DFT results

amorphous oxide with a metal composition of In:Ga:Zn = 1:3:2, Ga atom (bonded to 4 O; 3.74 Å from the defect) (the lower in coupling of 2 such) at an O vacancy (charge 0; the missing O was bonded to 3 Ga; nearest metals Ga at 1.4 Å, Ga at 1.7 Å, Ga at 2.1 Å, Ga at 3.5 Å and Ga at 3.5 Å)
functional: r2SCAN meta-GGA
remark: such values missed their lab check; a learned potential made the glass; the sign means little, as η is near 1
C_Q(⁷¹Ga): -21.4 MHz
electric field gradient asymmetry parameter: 0.90

cyclo[C(CH2CH3)(SiI3)CHCHCHCH] adsorbed on Si-terminated CoSi2(111)
functional: detailed balance with unit sticking on optB88-vdW//rev-vdW-DF2
remark: the same calculation in rev-vdW-DF2 missed its lab check on binding energies
log10 k_des(200 °C) in s⁻¹: 8.9
log10 k_des(300 °C) in s⁻¹: 10.5
log10 k_des(400 °C) in s⁻¹: 11.6

sapphire (alumina), oxygen–oxygen complex (Oᵢ–Oᵢ), defect charge 0, C2 point symmetry
functional: r2SCAN meta-GGA
remark: the structure may be metastable in r2SCAN
bond length O-O (the 2nd shortest at the defect): 1.370 Å
d_min(O–O) at the defect: 1.370 Å
total spin magnetic moment: 0 μ_B

Zn in place of one Si atom in the top plane of the Ru/Si-terminated CsCl-type RuSi(110) surface
functional: rev-vdW-DF2
Δz of Zn from the topmost clean-surface atoms (positive outward): 0.35 Å
Δr(Zn) relative to the lattice site: 0.35 Å
nearest Zn–Ru separation: 2.66 Å
nearest Zn–Si separation: 2.86 Å
Zn Bader charge: 0.28 e
largest shift in a host atom's position: 0.09 Å

the gas-phase dissociation MnO3Cl → MnO3 + Cl
functional: PBE0-D3(BJ)//ωB97X-D3(BJ)
remark: not checked against measurements; the double hybrid and the other functionals disagree
ΔE_diss(0 K): 2.30 eV

amorphous oxide with a metal composition of In:Ga:Zn = 4:2:3, Ga atom (bonded to 4 O; 3.92 Å from the defect) at an O vacancy holding two H (charge +2; as one H on metal and a hydroxyl; the missing O was bonded to 3 In and 1 Zn; nearest metals In at 2.0 Å, Zn at 2.1 Å, In at 2.3 Å, In at 2.7 Å and Ga at 3.1 Å)
functional: r2SCAN meta-GGA
remark: such values missed their lab check; a learned potential made the glass
C_Q(⁷¹Ga): 19.7 MHz
electric field gradient asymmetry parameter: 0.88

cyclo-C(CHC)CCCHCHCH_ads at the Ru(101̄1) surface
functional: rev-vdW-DF2
remark: this method missed its lab check
formation energy referenced to gas-phase CH₄ and H₂: 6.95 eV

a-InGaZnO₄ (cooling rate 270 K/ps), Ga atom (bonded to 4 O; 3.57 Å from the defect) at an O vacancy holding one H (charge +1; as H on metal; the missing O was bonded to 2 In and 2 Zn; nearest metals Zn at 2.0 Å, Zn at 2.0 Å, In at 2.1 Å, Zn at 3.2 Å and Ga at 3.3 Å)
functional: LAK on r2SCAN geometries
remark: such values missed their lab check; a learned potential made the glass; includes a lasting rearrangement of the glass
C_Q(⁷¹Ga): 12.0 MHz

gas-phase fragmentation reaction [MoO₂(NH₂)₂]⁺ → [NH₂]⁺ + MoO₂(NH₂)
functional: ωB97M-V//ωB97X-D3(BJ)
remark: not checked against measurements
dissociation energy at 0 K: 5.25 eV

a shorted capacitor of tetragonal (P4mm) BaTiO3 (001) between TiN(001) electrodes, 17 cation planes thick, ending in BaO, rock-salt TiN strained to fit the film, abrupt single-domain model
functional: r2SCAN+rVV10
remark: not checked against measurements; the electrode is strained by up to 6.1%; carriers spilled into the film in r2SCAN+rVV10, so barriers and fields reflect a pinned band edge, not the interface
zero-field out-of-plane polarisation of the structure at the centre of the film: 36.9 μC/cm²
electric displacement field (D) at the film midplane: 37.7 μC/cm²

F (interstitial) at the Al₃Sc/TiN coincidence interface ((111)∥(111), N-terminated TiN), most energetically favourable site, 1 impurity atom per 0.87 nm², cell matching 1:4, misorientation 0°, strain on TiN -3.4%/-3.4%
functional: r2SCAN meta-GGA
remark: an idealized interface, with no sites tried inside the TiN
nearest Al neighbour distance from the F solute: 1.92 Å
nearest Sc neighbour distance from the F solute: 2.04 Å
nearest N neighbour distance from the F solute: 2.47 Å
Q_Bader(F solute): -1.04 e
Voronoi cell volume of the F solute: 10.8 Å^3

transition state for the protolysis reaction NbF₅ + (CH₃)₃CNH₂ → Nb((CH₃)₃CNH)F₄ + HF in the gas phase, S = 0 pathway
functional: ωB97X-D3(BJ)
imaginary frequency magnitude: 111 cm⁻¹
Hirshfeld charge of the first reactant fragment: -0.12 e

breaking of the In-As bond in a cluster model of InAs, In(OH)₂(H₂O)-AsH₂, on reaction with HBr in the aqueous phase, 1 M pre-complexed etchant, +3 explicit H2O, new metal-ligand bond forms first
functional: LC-ωPBE-D3(BJ)/SMD//B3LYP-D4
remark: this method missed its lab check; includes the metal's uptake of water; the metal may hold too few waters
G_rel of the reactant complex (RC) at 25 °C, with the infinitely separated reactants set to zero: -50.0 kJ/mol
Gibbs energy of activation Δ‡G for TS1 measured from the isolated reactants (formation of the In-Br bond, 25 °C): -30.1 kJ/mol
ΔG for forming the first intermediate, with the bond unbroken and a new non-water ligand on the metal, from the separate reactants at 25 °C: -75.6 kJ/mol
ΔG(TS2, 3 H transfers) vs. separated reactants at 25 °C: 11.2 kJ/mol
G_rel of intermediate 2 after coordination of a new non-water ligand to the metal and before bond cleavage (25 °C, reference: separated reactants): -31.7 kJ/mol
free energy at 25 °C of the third activated complex (cleavage of the In-As bond) with the separated reactants taken as zero: -16.2 kJ/mol

isolated N⁰–Ba⁰ atom pair, lowest potential curve found, separated-atom asymptote set to zero
functional: scalar-relativistic MP2
remark: not checked against measurements
interaction potential at an internuclear distance of 0.6 Å: 450.2 eV
interaction potential at an internuclear distance of 0.7 Å: 274.6 eV
interaction potential at an internuclear distance of 0.8 Å: 173.2 eV
interaction potential at an internuclear distance of 0.9 Å: 108.4 eV
interaction potential at an internuclear distance of 1 Å: 66.15 eV
interaction potential at an internuclear distance of 1.1 Å: 39.23 eV

cubic nickel monoaluminide [#221], fluorine interstitial migration
functional: r2SCAN+rVV10 on rescaled r2SCAN geometries
remark: not checked against measurements
migration energy for three-dimensional diffusion excluding zero-point energy: 0.34 eV
3D diffusion barrier with r2SCAN zero-point correction: 0.33 eV

isolated Br⁰–Rh⁰ atom pair, lowest-energy electronic state found
functional: scalar-relativistic r2SCAN
remark: the basis may hold a barely bound electron too tightly
energy of the next electron configuration found above the lowest at 0.4 Å separation: 0.15 eV

Al₂O₃ on (0001) Al₀.₂₅Ga₀.₇₅N, added F atom (bonded to 2 Al at 1.69 to 2.01 Å with an angle of 142°; 1.4 Å into the amorphous Al2O3 from the interface at the N face (000-1) of Al0.25Ga0.75N) at an O vacancy with added 2 F (charge 0; 1.2 Å into the amorphous Al2O3 from the interface at the N face (000-1) of Al0.25Ga0.75N) in a stack
functional: HSE06 hybrid DFT
remark: one small model of the interface; the glass has partly ordered
ground-state F partial charge from intrinsic atomic orbitals: -0.50 e

bare monoclinic HfO2(-111), surface Hf atom (bonded to 6 O and H, and to Si of the adsorbate; 0.8 Å below the adsorbate-free surface's top heavy atom) beside reacted Si2H6 (split into SiH3 (on O) and SiH3 (on Hf)), coverage 0.76 per nm²
functional: r2SCAN ΔSCF on r2SCAN+rVV10 geometries
remark: its lab check passed, but had no case like this; its calibration, in a metal, may not carry over; other products may be lower; less sure for a transition metal in a compound
Hf 4f7/2 core-electron binding energy (CEBE) from the adsorbate-free substrate's vacuum level on a scale anchored to one measured line: 21.40 eV

CH2NH2 adsorbed on Si-terminated ZrSi2(021) (axes c < a < b)
functional: rev-vdW-DF2
total net Bader charge summed over the adsorbate atoms: -0.62 e
work function shift on adsorption at 1 adsorbate per 0.92 nm²: -0.78 eV
highest-frequency harmonic mode of the adsorbate: 3383 cm⁻¹

the aqueous equilibrium [Ga(H2O)6]³⁺ + C6H5O⁻ ⇌ [Ga(C6H5O)(H2O)5]²⁺ + H2O, ligand, in any protonation state: phenolate
functional: PBE0-D3(BJ)/SMD//B3LYP-D4 with 12 explicit outer waters
remark: the same calculation in ωB97M-V/SMD missed its lab check; the method's mean absolute error on like measurements is 2.2 log units
log K for binding at 25 °C: 5.1

clean MgO(100) surface with an adsorbed Cu_3 cluster, most stable cluster geometry obtained, surface reaction not included
functional: DFT (PBEsol)
remark: the same calculation in r2SCAN+rVV10 missed its lab check
−E_form per atom of the adsorbed cluster, relative to isolated adatoms (positive = stable): 0.93 eV
binding energy of one atom to the rest of the adsorbed cluster, relative to an isolated adatom (positive if bound): 1.19 eV
energy per atom relative to the bulk metal: 1.91 eV
cohesive energy per atom of the adsorbed cluster, including its bonding to the surface, vs. free atoms (positive = bound): 2.16 eV

gas-phase reaction Al(OMe)3 + H2S → Al(OMe)2(SH) + MeOH
functional: PBE0-D3(BJ)
remark: not checked against measurements
enthalpy change of the reaction at 298 K: 13.9 kJ/mol
entropy change of the reaction at 298 K and 1 bar: 19 J/(mol K)

silicon-I, silicon–tin complex (Siᵢ–Sn_Si), +1 charge state, S = 1/2, symmetry close to Cs
functional: HSE06 hybrid DFT
remark: this charge is never the stable one
total spin population on the Si atoms: 0.98 electrons
total spin population on the Sn atoms: 0.01 electrons

MAX-phase AlTi₂N, (112̄0) surface orientation, in-plane transport direction orthogonal to [11̄00], no grain boundaries, purely diffuse surface scattering
functional: r2SCAN + a Boltzmann size-effect model
remark: not checked against measurements; its bulk resistivity comes from a calculation that missed its lab check
295 K resistivity of a square nanowire, 5 nm × 5 nm cross-section: 40.7 μΩ·cm
295 K resistivity of a square nanowire, 10 nm × 10 nm cross-section: 33.1 μΩ·cm
295 K resistivity of a square nanowire, 20 nm × 20 nm cross-section: 28.7 μΩ·cm

H₂ on F-terminated monoclinic ZrO₂(1̄11), 18.0 F per nm², non-dissociative adsorption, θ = 0.75 nm⁻²
functional: ωB97M-V//r2SCAN+rVV10
remark: not checked against measurements; the surface is metastable, as it has a lower form
binding energy to the surface (negative if bound): -0.12 eV

clean Mo(110) surface, reaction AlEt3 → AlEt2* + Et* (AlEt3 = triethylaluminium), surface cell area 1.12 nm²
functional: rev-vdW-DF2//r2SCAN+rVV10
remark: r2SCAN+rVV10 missed its lab check on barriers
activation barrier from the adsorbed state: 0.11 eV
E_TS − E(separated reactants): -2.15 eV

bulk InP (F-43m) in which 3.12% of the phosphorus sites are occupied by selenium (impurity density 6.1×10²⁰ cm⁻³), periodic doping, neutral charge state, lattice vectors held at pristine r2SCAN+rVV10 values, SOC off
functional: LAK on r2SCAN geometries
remark: not checked against measurements
band velocity at the Fermi surface normalized to the undoped band's (corrected for the dopant array's band folding): 0.98
retained spectral weight (unfolded band, Fermi surface): 98 %
contribution of selenium orbitals to the band on the Fermi surface (FS): 2.4 %
host band weight on the substitution site before doping (at the Fermi surface): 1.3 %

silicon (space group Fd-3m) substitutionally doped with aluminum to 2.3×10²⁰ atoms/cm³ (0.463 atomic percent), regularly spaced neutral dopants, constrained to the pristine r2SCAN cell, no SO coupling
functional: TASK on r2SCAN geometries
remark: not checked against measurements
E_F depth below E_V (undoped host in the RBA, same hole density p): 0.133 eV
rigid-band DOS at E_F of the host at the same p-type carrier concentration: 2.7e+21 per eV per cm³

reaction RhCp(CO)2* → RhCp(CO)* + CO* on Rh(111) precovered with 1.9 (Cp) per nm², supercell area of 1.57 nm²
functional: harmonic transition-state theory on rev-vdW-DF2
remark: this method missed its lab check on clean surfaces' barriers; may be too fast, as any rise to the separated fragments isn't counted
base-10 logarithm of the forward reaction rate constant in s⁻¹ at 200 °C: 11.9
base-10 logarithm of the forward reaction rate constant in s⁻¹ at 300 °C: 12.1
base-10 logarithm of the forward reaction rate constant in s⁻¹ at 400 °C: 12.2
log10(s_r) at 300 °C, with s_r the reactive sticking coefficient without blocking by the layer: 0.0

monoclinic ordered In₀.₁₂₅Al₀.₈₇₅N [#8], substitutional antimony on the aluminum site (SbAl), ordered-alloy cell, site 2a, N coordination number 4, mean interatomic distance to these N atoms 1.91 Å
functional: DD-RSH-CAM
nearest-neighbour distance d_NN of Sb (neighbour: N), charge +2: 1.97 Å
distance of the Sb atom from the lattice site, charge +2: 0.01 Å
nearest-neighbour distance d_NN of Sb (neighbour: N), charge +1: 2.03 Å
distance of the Sb atom from the lattice site, charge +1: 0.13 Å
nearest-neighbour distance d_NN of Sb (neighbour: N), charge 0: 2.06 Å
distance of the Sb atom from the lattice site, charge 0: 0.13 Å

clean TiN(100) surface with an adsorbed Cu_3 cluster, no chemical reaction with the support
functional: DFT (PBEsol)
remark: the same calculation in r2SCAN+rVV10 missed its lab check
energy of the heaped or upright form less the flat-lying form: 0.07 eV

gas-phase reaction Pt(PF3)4 → Pt(PF3)3 + PF3
functional: a collision-limit estimate on ωB97M-V//PBE0-D3(BJ) with Lindemann falloff
remark: not checked against measurements
log10 of the upper-bound first-order rate constant (s⁻¹) at 300 °C under 100 Pa of N₂: 6.7